Calculated properties

r2SCAN meta-GGA gives a (100) slab of Ag2Cr2O7 (silver bichromate) (P-1, No. 2) (outermost layer O, subsurface O and O) a surface energy of 0.20 J/m2.
r²SCAN with HSE06 band edges gives Ho on Ag's site in AgCuIn2S4 (I-42m) (in the growth that favours it most) (remark: further charges may be stable) a formation energy with Fermi level in mid gap of 1.54 eV.
r²SCAN+rVV10 on a learned potential's paths gives vacancy-mediated K self-diffusion in KC6O3NH2Cl2 (P-1, No. 2) (ion charge: 1, path: the easiest) a migration barrier of 0.42 eV.
r²SCAN+rVV10 predicts that the (110) Sb2TeSe5 surface (Cmcm, No. 63) (outermost layer 2 Se, subsurface Sb2Te) has a surface energy of 0.23 J/m2.